Simulation summary

Na2SnF6 (P42/mnm) was studied in DFT (r2SCAN), where its net magnetization equals 0.00 Bohr magnetons per atom.